1. supported Nb_4 on the bare CoSi2(111) surface terminated by the Si-Co-Si trilayer, lowest form found, unreacted with the surface: r2SCAN+rVV10 (remark: this method missed its lab check; rests on an intact structure that is metastable against reacting with the surface; the flat form isn't level) −E_form per atom of the adsorbed cluster, relative to isolated adatoms (positive = stable) -1.04 eV, excess energy per atom relative to the bulk metal 0.26 eV, binding energy per atom relative to free atoms (positive = bound) 6.50 eV, dissociation energy into adsorbed 2-atom and 2-atom clusters 0.75 eV
2. gaseous Mo(NtBu)(NH2)2, name: diamido(tert-butylimido)molybdenum: G0W0@ωB97X-D3(BJ)//ωB97X-D3(BJ) (remark: not checked against measurements; a ground state's spin is unsure) binding energy of occupied level 7, counted from the highest, with levels of like energy grouped 12.5 eV, binding energy of occupied level 8, counted from the highest, with levels of like energy grouped 13.1 eV, binding energy of occupied level 9, counted from the highest, with levels of like energy grouped 13.1 eV, binding energy of occupied level 10, counted from the highest, with levels of like energy grouped 13.9 eV, binding energy of occupied level 11, counted from the highest, with levels of like energy grouped 14.0 eV, binding energy of occupied level 12, counted from the highest, with levels of like energy grouped 15.2 eV
3. gaseous YCl(NHtBu), name: (tert-butylamido)chloroyttrium: ωB97M-V//ωB97X-D3(BJ) (remark: not checked against measurements) adiabatic electron affinity EA_ad 1.13 eV
4. bare Pt(111), ordered monolayer of the phosphonic acid C6H7O3P (R-PO(OH)2 → RPO3* + H2, R = phenyl): r2SCAN+rVV10 on rev-vdW-DF2 geometries (remark: not checked against measurements; a small difference, which magnifies errors) energy change per molecule added on taking the packing density from 3.75 to 4.28 per nm² (negative if energy is released) -1.1 eV, energy change per molecule added on taking the packing density from 4.28 to 5.00 per nm² (negative if energy is released) -0.6 eV
5. non-crystalline ZrO2 layer over a non-crystalline Al2O3 underlayer, O atom (bonded to 1 Al at 1.75 Å and 2 Zr at 2.09 to 2.13 Å; 2.3 Å from the defect's centre; 0.4 Å into the amorphous Al2O3 from the interface) at an O vacancy (charge 0; 2.0 Å into the amorphous Al2O3 from the interface) in a stack: PBEsol ΔSCF on HSE06 geometries (remark: atoms' shifts narrowly missed their lab check; one small model of the interface; includes this model's interface dipole) ΔBE(O 1s) vs. the interior mean of defect-free amorphous ZrO2 0.52 eV, initial-state contribution to the O 1s core-level shift relative to the mean line position inside defect-free amorphous ZrO2 0.07 eV, screening contribution to the O 1s binding-energy shift with respect to the average inside the a-ZrO2 without the defect 0.45 eV
6. H3PO4-facilitated splitting of the Si–N linkage of Si(NHSiH3)2F-NHSiH3 (a molecular model of silicon nitride) by water in aqueous media, 3 further explicit waters, etchant at 1 mol/L, associative path: PBE0-D3(BJ)/SMD//B3LYP-D4 (remark: this method missed its lab check) relative Gibbs energy of TS2 (hydrogen transfer, 25 °C, separated reactants as zero) 32.7 kJ mol⁻¹, G(INT2, adduct) − G(separated reactants) at 25 °C 6.9 kJ mol⁻¹, Gibbs free energy of TS3 (H transfer) relative to the separated reactants at 25 °C 31.0 kJ mol⁻¹
7. bare (010) surface of NiSi (space group Pnma, b < a and b < c), Al atom (bonded to C and 2 Cl, and to Si of the surface) of intact adsorbed AlMeCl2, coverage 0.89 per nm²: PBEsol ΔSCF on r2SCAN+rVV10 geometries (remark: not checked against measurements; the thin slab distorts; the surface is metastable, as it has a lower form; at best metastable, as a reacted form is lower) core-level Al 2p3/2 binding-energy shift (relative to Al bonded to C and 2 Cl in gaseous AlMeCl2, after adding the adsorbate-free surface's work function) -3.20 eV
8. amorphous oxide with a metal composition of In:Ga:Zn = 4:1:1, O atom (bonded to 3 In; 2.77 Å from the defect) at an O vacancy with one H 2.6 Å away (charge -1; as H on metal; the missing O was bonded to 3 In and 1 Zn; the metals nearest to the vacant site are Ga at 1.7 Å, In at 1.7 Å, In at 2.5 Å, In at 2.9 Å and Zn at 3.2 Å): HSE06 on r2SCAN geometries (remark: such values missed their lab check; a learned potential made the glass; metals trap two of the electrons, and in HSE06 such forms are almost never as stable as charge +1; the sign means little, as η is near 1) ¹⁷O quadrupole coupling constant (C_Q) 3.36 MHz
9. one Sr atom on suspended single-layer 1H-WS2 with one O substituting for S on the upper side, at the transition state for passing through: r2SCAN+rVV10 z coordinate relative to the sheet's mid-plane 0.71 Å, net Bader charge of Sr 1.29 e, atomic moment of strontium by Hirshfeld analysis 0.03 Bohr magnetons, net spin moment 0.0 Bohr magnetons, minimum Sr–O distance 2.12 Å, minimum Sr–S distance 2.69 Å
10. 4H-SiC in P63mc, no. 186, Ti–Mg complex (TiSi–MgSi), in its lowest form at each charge: HSE06 hybrid DFT (remark: the spin is unsure; not checked against measurements) (0/-1) charge transition level above the VBM at -1.5% hydrostatic volume change 0.656 eV, (0/-1) charge transition level above the VBM at +1.5% hydrostatic volume change 0.650 eV, CTL (0/-1) referenced to the valence band edge, -2% in-plane biaxial strain on (001) 0.596 eV, CTL (0/-1) referenced to the valence band edge, +2% in-plane biaxial strain on (001) 0.622 eV, ε(0/-1) − E_VBM for the lowest-energy orientation under [100] uniaxial stress at -1% strain 0.569 eV, ε(0/-1) − E_VBM for the lowest-energy orientation under [100] uniaxial stress at +1% strain 0.618 eV
11. NbC in Fm-3m, interstitial Pt: RPBE on r2SCAN geometries (remark: not checked against measurements; the ideal crystal is unstable in this method; it pushes an atom of C off its site) solution energy of Pt relative to bulk Pt 7.02 eV
12. reaction cyclo[CCHCHCHCHCH]* → cyclo[CCCHCHCHCH]* + H* on Si/Ti-terminated C54-TiSi2(131) (axes a < b < c): optB88-vdW//rev-vdW-DF2 (remark: the same calculation in rev-vdW-DF2 missed its lab check) activation energy (E_a) relative to the adsorbed reactant state 0.95 eV
13. layered hexagonal AlN co-doped with 8.33 cat% Mg and 8.33 cat% Zr, held flat, clamped to the wurtzite phase's (0001) plane at -2% biaxial strain, one quasi-random Al40Mg4Zr4N48 cell: HSE06 on r2SCAN+rVV10 geometries (remark: not checked against measurements) ΔE vs. wurtzite film 465.2 meV per formula unit
14. Si2N2O in Cmc21, no. 36, C–B complex (CN–BSi), in its lowest form at each charge: HSE06 hybrid DFT (remark: the supercell may bias an open shell's anisotropy; not checked against measurements) (0/-1) charge transition level above the VBM at -1.5% hydrostatic volume change 1.616 eV, (0/-1) charge transition level above the VBM at +1.5% hydrostatic volume change 1.403 eV, CTL (0/-1) referenced to the valence band edge, -2% in-plane biaxial strain on (001) 1.925 eV, CTL (0/-1) referenced to the valence band edge, +2% in-plane biaxial strain on (001) 1.217 eV, (0/-1) charge transition level above the VBM at -1% strain under uniaxial stress along [100] 1.644 eV, (0/-1) charge transition level above the VBM at +1% strain under uniaxial stress along [100] 1.376 eV
15. gas-phase formation of Ti(NH2)4 and HCl from Ti(NH2)3Cl and NH3 by protonolysis: ωB97X-D3(BJ) newly formed Ti–N bond distance in product 1 1.89 Å, Ti–N Mayer bond order in the first product (new bond) 1.06, charge on Ti in the first product from Hirshfeld population analysis 0.58 e, length of the new hydrogen–chlorine bond in the second reaction product 1.28 Å, H-Cl Mayer BO (bond formed, product 2) 0.99
16. zinc-blende Si0.5Ge0.5, vacancy–P complex (VGe–PSi), an ordered alloy, net spin 1 μB at charge 0 and 0 μB at charge -1: HSE06 hybrid DFT (remark: the same atoms are lower as another defect) (-/0) charge transition level above the VBM 0.39 eV, (-/0) charge transition level below the CBM 0.70 eV
17. Ir in Fm-3m, randomly placed Ga atoms on Ir sites, 2.9 per 100 lattice sites: LDA on PBEsol geometries density of states at the Fermi level 0.88 states/(eV atom)
18. amorphous gallium-zinc oxide (1:2 Ga:Zn), O atom (bonded to 1 Ga and 3 Zn at 1.91 to 2.12 Å), defect-free, quenched sample 7: r2SCAN meta-GGA (remark: such values missed their lab check; a learned potential made the glass) ¹⁷O quadrupole coupling constant (C_Q) -3.54 MHz, η (EFG) 0.35
19. wurtzite AlN, vacancy–C complex (VAl–CN), net spin 1 μB at charge +1 and 0 μB at charge 0, in a metastable form at charge +1: DD-r2SCAN (remark: it has rearranged away from the named sites; one charge is never the lowest (negative U); the same atoms are lower as another defect; such values missed their lab check) FWHM at 0 K of the luminescence from electron capture by a centre of charge +1 0.59 eV, emission FWHM at 0 K for hole capture in charge state 0 0.49 eV
20. O_i near the a-HfO2/1L-MoS2 interface, 0.1 Å into the monolayer MoS2 from interface 2, bonded to 3 Hf at charge +2, bonded to 3 Hf at charge -2: TASK (remark: one site in one model; shallow levels aren't counted; includes a wider rearrangement of the stack; a charge that is stable in HSE06 wasn't tried in r2SCAN; the defect moves or rebonds away from this site) stable charge q (E_F at the ML MoS2 VBM) 2 e, most stable charge state for E_F at the CBM of single-layer MoS2 0.00 e
21. single layer of MoS2, modified by S→O substitution at 2.9 per nm², recoil ejection of Mo from the surface, kick along the outward normal to the Mo atom, which has 4 Mo-S and 2 Mo-O bonds to the surface and lies 1.66 Å below the highest atom, 1.40 nm² cell at 0 K, one trajectory after a recoil of 19.8 eV: r2SCAN molecular dynamics local magnetic moment in the atomic spheres of the Mo at 81.66 fs 3.79 Bohr magnetons, local magnetic moment in the atomic spheres of the Mo at 105.66 fs 4.33 Bohr magnetons, local magnetic moment in the atomic spheres of the Mo at 133.37 fs 4.44 Bohr magnetons, local magnetic moment in the atomic spheres of the Mo at 165.19 fs 4.50 Bohr magnetons, local magnetic moment in the atomic spheres of the Mo at 204.19 fs 4.52 Bohr magnetons
22. aqueous-phase peracetic acid oxidation of the Ge-Sn bond in a Ge(OH)3-SnH3 cluster representing GeSn, 3 further explicit waters, etchant at 1 mol/L, multistep oxidation: ωB97M-V/SMD//B3LYP-D4 (remark: this method missed its lab check) G_rel of the intermediate (adduct, 25 °C, separated reactants as reference) 32.9 kJ mol⁻¹, relative free energy of TS2 with respect to the isolated reactants (Sn-O formation, Ge-Sn and O-O bond cleavage, transfer of 2 H, at 25 °C) 97.0 kJ mol⁻¹
23. ZrSi2 in Cmcm, Au migration by the vacancy mechanism, on Si's site, paired with a vacancy of Si, axes c < a < b: r2SCAN meta-GGA (remark: not checked against measurements) binding energy of the solute–vacancy pair (positive values mean binding) -0.23 eV
24. MoO2F2 adsorbed on Mo(110) precovered with 10.7 F per nm², 1.12 nm² cell: RPBE//rev-vdW-DF2 (remark: the same calculation in rev-vdW-DF2 missed its lab check on clean surfaces; the layer rearranges into a higher form than its reference, and a lower one may exist; it may split as it lands; the layer has a lower arrangement that the search missed) shift in adsorption energy vs. the clean surface (positive if weaker) 1.21 eV